## Ba3Y4O9 in R3
rSCAN results
remark: doubtful: it includes the strain energy of another functional's geometry
E_f: -3.54 eV per atom

## Ca6Mg2C in Fm-3m
LDA results
calculated band gap: 0.00 eV

## ZrZn5 in P2/m
PBEsol results
V/N: 15.3 A^3/atom

## Au3PSe4 in I-42m
r2SCAN results
E_f: 0.07 eV per atom

## ScInN2 in C2/m, +1.2% uniaxial strain along [001]
PBEsol results
V/N: 11.9 A^3/atom

## Tl2PbI3Cl in Cm
PBEsol results
shear sound speed (polycrystalline): 0.718 km/s
θD from elastic constants: 69.50 K

## SiC in Cmmm, -0.8% biaxial strain in the (001) plane
PBEsol+D3(BJ) results
elastic strain energy: 1.690 meV/atom
mean in-plane normal stress in the tension-positive convention: -2.340 GPa

## WFeCoSi in F-43m
BEEF-vdW results
θD from elastic constants: 382.6 K

## 1T-HfSe2 in P-3m1, +4.5% shear strain between [1-100] and [0001]
r2SCAN+D3(BJ) results
elastic strain energy: 1.505 meV/atom
tangential stress: 0.395 GPa

## Ba2CN2O in R-3m
MACE-MPA-0 (machine-learned potential) results
remark: without LO-TO splitting
maximum zone-center phonon frequency (no LO-TO splitting): 2082 cm-1

## In7AlP8 in F-43m
TASK results
electron effective mass: 0.14 mₑ

## LaW2Al4 in I4/mmm
HSE06 results
density of electronic states g(E) within roughly 0.2 eV on either side of the Fermi level: 0.420 states/eV per atom
Voigt–Reuss–Hill shear modulus: 87.46 GPa
polycrystalline Young's modulus (Hill): 218.2 GPa
C11: 258.4 GPa
C12: 102.4 GPa
C13: 57.97 GPa

## BaPb2V6O18 in C2, +1.5% shear strain between [001] and [010]
r2SCAN results
elastic strain energy: 0.226 meV/atom
tangential stress: 0.320 GPa

## Mg3Rh3Ge in R-3m
AM05 results
calculated band gap: 0.00 eV

## Au5Al in P-62m
PBEsol results
bulk modulus B: 166 GPa

## Nb5Ru in P4/mmm, +0.8% uniaxial strain along [100]
r2SCAN results
density of electronic states g(E) within roughly 0.2 eV on either side of the Fermi level: 0.765 states/eV per atom
elastic strain energy: 0.512 meV/atom
uniaxial stress σ (positive in tension): 1.391 GPa

## PdCu3 in I4/mmm
r2SCAN results
min. optical phonon freq. at Γ (imag. as negative): 148.2 cm-1
300 K lattice-scattering resistivity in the basal plane: 2.306 uOhm cm
phonon-limited electrical resistivity ρc at room temperature: 1.946 uOhm cm
electron-phonon coupling constant λ: 0.106
electron mean free path (EMFP) at room temperature: 41.53 nm

## ScAgO2 in P6_3/mmc, at 4 GPa
GW (G0W0@r2SCAN) results
calculated direct band gap: 4.146 eV

## ScAu2Sb in P4/mmm
PET-OMAD-S (machine-learned potential) results
E_f: -0.54 eV per atom

## CaCuP in P6_3/mmc
PBEsol results
E_f: -0.90 eV per atom

## VRh2Pt in P4/mmm
PBEsol results
remark: without LO-TO splitting
maximum zone-center phonon frequency (no LO-TO splitting): 231 cm-1

## FeO in Cmc21, on the lattice of CoO
AM05 results
total magnetic moment per atom: 0.00 μ_B/atom

## MgZn4SeTe4 in Imm2
r2SCAN+D3(BJ) results
V/N: 27.8 A^3/atom

## Sr2Se3 in I4_1md, at 2 GPa
PET-OMat-S (machine-learned potential) results
V/N: 27.4 A^3/atom